{"formula": "C(CH2CH3)(O)CCCHCH ring adsorbed on Ru(10-15)", "xc": "rev-vdW-DF2", "smallest bond length between O of the adsorbate and Ru of the surface [Å]": 2.01, "smallest bond length between C of the adsorbate and Ru of the surface [Å]": 2.01, "d_max(C-C) within the adsorbate [Å]": 1.54, "d(C–O) in the adsorbate [Å]": 1.46}
{"formula": "H2 interstitial in amorphous In-Ga oxide with a cation ratio of In:Ga = 1:1", "case": "mean over sites beside voids", "xc": "HSE06 (relaxed in HSE06)", "remark": "a learned potential made the glass; not checked against measurements", "minimum ΔE‡ for H2 → M–H + OH in one hop (charge state 0) [eV]": 0.53, "lowest E_m (single H2 hop, q = 0) [eV]": 0.93}
{"formula": "intact Ga–O bond near the amorphous Al2O3/amorphous In3GaZn2O8 interface", "case": "0.4 Å into the amorphous Al2O3 from interface 1, total charge 0, reaction: Ga-O + NH3 → Ga-NH2 + H-O", "xc": "HISS", "remark": "one path at one site in one model; a doubtful saddle; no saddle lies above both ends; the products have a lower arrangement; not checked against measurements", "backward barrier [eV]": 0.00}
{"formula": "H loss from SiH2Br* to give SiHBr* and H* on the Si-terminated (210) facet of TiSi (axis convention b < c < a)", "xc": "harmonic transition-state theory on RPBE//rev-vdW-DF2", "200 °C forward rate constant, log10(k/s⁻¹)": 9.9, "300 °C forward rate constant, log10(k/s⁻¹)": 10.5, "400 °C forward rate constant, log10(k/s⁻¹)": 10.9, "log10 of the backward rate constant in site⁻¹ s⁻¹ at 300 °C and unit coverages": 12.2}
{"formula": "rutile (TiO2)", "case": "F atom occupying an O lattice site (FO), charge 0, spin 1/2, about Cs symmetry, nucleus: Ti with 6 O at 1.91 to 2.03 Å, 3.54 Å from the atom with the most spin", "xc": "PBEsol on HSE06 geometries", "N↑ − N↓ in the atom's Voronoi cell [electrons]": 0.030}
{"formula": "zinc-blende BP", "sg": "F-43m", "case": "H in an interstitial position (H_i)", "xc": "DD-RSH-CAM", "d_NN(H–B) at q = +1 [Å]": 1.26, "d_NN(H–B) at q = 0 [Å]": 1.23}
{"formula": "the gas-phase dissociative electron attachment e⁻ + Si2H5(NiPr2) → SiH3SiHN(CH(CH3)2)2 + H⁻", "case": "parent molecule: (diisopropylamino)disilane", "xc": "PBE0-D3(BJ)//ωB97X-D3(BJ)", "remark": "not checked against measurements", "thermochemical threshold E_th(0 K) [eV]": 2.83}
{"formula": "amorphous SiO2 film surface with an areal OH density of 4.1/nm²", "case": "trichloro(cyclopentadienyl)hafnium adsorbed on a full inhibitor layer of bis(dimethylamino)dimethylsilane (bound by SiMe2(NMe2)2 + H* → SiC4H12N* + C2H7N; 2.1 per nm²), less one molecule per cell,, lateral cell area: 1.45 nm²", "xc": "rev-vdW-DF2//r²SCAN+rVV10", "remark": "not checked against measurements; one patch of a glass that a learned potential made; the reference layer relaxed to a lower form; the slab has a lower form", "adsorption energy of the intact molecule, negative when bound [eV]": -0.67}
{"formula": "In-Ga-Zn oxide (amorphous, 3:1:2 metal atomic ratio)", "case": "O atom (bonded to 2 In and 2 Zn at 1.98 to 2.18 Å), non-defective cell, melt-quench realization 2", "xc": "HSE06 on r²SCAN geometries", "remark": "such values missed their lab check; a learned potential made the glass", "¹⁷O quadrupole coupling C_Q (eQV_zz/h) [MHz]": 2.64}
{"formula": "gas-phase ion-pair formation e⁻ + SnMe(SiH3) → Sn(SiH3)⁺ + CH3⁻ + e⁻", "xc": "r²SCAN-D4//ωB97X-D3(BJ)", "remark": "not checked against measurements", "thermochemical threshold E_th(0 K) [eV]": 9.48}
{"formula": "Ca3Ir4Ge4", "sg": "I-43m", "case": "at the r2SCAN equilibrium geometry", "xc": "r²SCAN + SOC + Boltzmann transport with a constant mean free path", "remark": "the same calculation in r2SCAN missed its lab check", "ordinary low-field Hall coefficient R_H at 295 K (negative for electrons) [×10⁻¹⁰ m³/C]": -0.225}
{"formula": "clean Mo(110) vs. a-Si3N4 bearing 4.3 NH2/nm² and 4.3 NH/nm²", "case": "initial uptake of MoOF4 with no inhibitor, precursor partial pressure 10 Pa", "xc": "transition-state theory on r²SCAN+rVV10 (no better than guessing on published processes)", "remark": "this method missed its lab check on sticking probabilities; first steps on ideal surfaces, not a film's selectivity; one patch of a glass that a learned potential made; the slab has a lower form; this approach missed its lab check on selectivity; uptake on Mo(110) may be too high", "log10 of the relative uptake rate on Mo(110) versus Si3N4 at 250 °C": 0.0, "log10 of the relative uptake rate on Mo(110) versus Si3N4 at 400 °C": 0.0, "log10 of the relative uptake rate on Mo(110) versus Si3N4 at 550 °C": 0.1}
{"formula": "an isolated pair of neutral Ar and Nb atoms", "case": "lowest electronic state found, head-on collision, by centre-of-mass energy", "xc": "scalar-relativistic CCSD(T)", "remark": "not checked against measurements", "closest-approach distance at 1 eV [Å]": 2.181, "closest-approach distance at 3 eV [Å]": 1.953, "closest-approach distance at 10 eV [Å]": 1.665, "closest-approach distance at 30 eV [Å]": 1.374, "closest-approach distance at 100 eV [Å]": 1.063, "closest-approach distance at 300 eV [Å]": 0.809}
{"formula": "vacuum-separated Hf0.5Zr0.5O2 (001) slab containing 6 cation planes and constructed from the tetragonal structure (space group P42/nmc)", "case": "Miller indices referred to a 3.6 × 3.6 × 5.2 Å cell, alternating Hf and Zr planes, 1 O replaced by NH per 26 Å² cell on each surface", "xc": "LDA on r²SCAN+rVV10 geometries", "remark": "not checked against measurements", "surface energy per unit area (mean of both faces, relative to the crystal and free NH3 and H2O at 0 K) [J m-2]": 2.29, "energy with respect to the bulk monoclinic (P21/c) phase and isolated NH3 and H2O molecules at 0 K [meV per cation]": 695.3, "total energy of the corresponding bulk phase relative to the bulk m-phase (P21/c) [meV per cation]": 84.5, "reaction energy ΔE per replacement of O with NH on the pristine film, consuming NH3 and releasing H2O (negative if favourable) [eV]": 0.939}
{"formula": "adsorbed CHC on the Si-terminated (011) surface of MnP-type RhSi (axis convention b < a < c)", "xc": "RPBE//rev-vdW-DF2", "remark": "the same calculation in rev-vdW-DF2 missed its lab check", "reaction energy of formation from gaseous CH4 and gaseous H2 [eV]": 3.91}
{"formula": "the reaction CO* → C* + O* on Si-terminated NiSi2(111)", "xc": "RPBE//rev-vdW-DF2", "remark": "not checked against measurements", "ΔE_rxn (species adsorbed separately) [eV]": 0.69}
{"formula": "amorphous InGaZnO4 film surface with an areal OH density of 6.9/nm²", "case": "reaction O-H* + Ru(tmm)(CO)3 → O-Ru(CO)3(tmm·H)* (Ru(tmm)(CO)3 = tricarbonyl(trimethylenemethane)ruthenium) at a full inhibitor layer of butanethiol (bound by BuSH + OH* → C4H9S* + H2O; 5.2 per nm²), less one molecule per cell,, in-plane cell area 1.16 nm², pressure of the gas 10 Pa", "xc": "transition-state theory on optB88-vdW//r²SCAN+rVV10", "remark": "not checked against measurements; a higher saddle may lie on the way; from a constrained structure, not a true saddle; one patch of a glass that a learned potential made; the product can fall back, so it assumes a further step that takes 1 s; the slab has a lower form; with estimated vibrations", "log10 of the site-normalised net rate (s⁻¹) at 150 °C, parallel reactions not considered": -36.1, "log10 of the site-normalised net rate (s⁻¹) at 250 °C, parallel reactions not considered": -31.8, "log10 of the site-normalised net rate (s⁻¹) at 350 °C, parallel reactions not considered": -28.9}
{"formula": "aqueous reaction SiF3-OB(OH)3⁻ + HF (Si–O cleavage, cluster model of borosilicate glass)", "case": "plus 3 explicit H2O, etchant conc. 1 M, proceeding associatively", "xc": "r²SCAN-D4/SMD//B3LYP-D4", "remark": "this method missed its lab check", "maximum Gibbs energy rise from the reactants or any minimum to a later transition state at 25 °C [kJ mol⁻¹]": 24.0, "log10 k (Eyring, per bond, k in s⁻¹, 25 °C, 1 M etchant)": 8.6}
{"formula": "H-covered InN(0001)-2×2 with N adatoms", "case": "reaction H* + H* → H2(g) (recombinative desorption) at an adatom and the nearest rest atom (N-H and In-H), 1.30 nm² cell", "xc": "transition-state theory on rev-vdW-DF2//r²SCAN+rVV10", "remark": "r2SCAN+rVV10 missed its lab check on barriers", "log10 of the rate constant in s⁻¹ at 400 °C": -4.6, "log10 of the rate constant in s⁻¹ at 550 °C": -1.3, "log10 of the rate constant in s⁻¹ at 700 °C": 1.0}
{"formula": "gaseous C5F10O", "case": "name: perfluoro(3-methyl-2-butanone)", "xc": "PBE0-D3(BJ)//ωB97X-D3(BJ)", "remark": "not checked against measurements", "E(neutral) − E(anion) with both at the neutral equilibrium geometry [eV]": 0.90, "VDE (anion) [eV]": 2.46}
{"formula": "hexagonal La2O3", "sg": "P-3m1", "case": "Sc atom occupying a La lattice site (ScLa)", "xc": "DFT-r2SCAN", "remark": "this charge state isn't settled", "d_NN(Sc–O) at q = -2 [Å]": 2.00, "off-centre displacement of the Sc atom at charge -2 [Å]": 0.47}
{"formula": "process Si(OH)3(OSi(OH)3) + H2O → Si(OH)4 + Si(OH)4 under aqueous conditions", "case": "non-ionized species at 1 mol·L⁻¹ in pure water, solvent not modeled explicitly", "xc": "LC-ωPBE-D3(BJ)/SMD//B3LYP-D4", "remark": "checked against only a few measurements", "change in Gibbs energy on reaction at 25 °C [kJ mol⁻¹]": 1.8}
{"formula": "bulk crystalline HfF4", "sg": "C2/c", "case": "etch reaction HfF4(s) + CO(g) → HfF4(CO)(g)", "xc": "rev-vdW-DF2//r²SCAN+rVV10", "remark": "only r2SCAN+rVV10 has a lab check's verdict", "energy of the overall reaction per atom removed [eV]": 1.69}
{"formula": "unsupported (111) nanosheet comprising 2 cationic layers of orthorhombic Pca21-ZrO2", "case": "polar axis ∥ c, 1×2 cell (92 Å²), 1 O²⁻ per cell adsorbed on the (+) face and as many removed from the (−) face, signs from as-cut P", "xc": "r²SCAN+rVV10", "remark": "not checked against measurements; the film left that phase as it relaxed, and what it became depends on the search", "mean bond distance from O to its 2 nearest-neighbor cations at the surface the polarization points toward [Å]": 2.00, "⟨q_Bader⟩ of O_2c at the positive polar surface [e]": -1.25, "mean bond distance from O to its 3 nearest-neighbor cations at the surface the polarization points toward [Å]": 2.14, "⟨q_Bader⟩ of O_3c at the positive polar surface [e]": -1.33, "mean bond distance from O to its 4 nearest-neighbor cations at the surface the polarization points toward [Å]": 2.23, "⟨q_Bader⟩ of O_4c at the positive polar surface [e]": -1.35}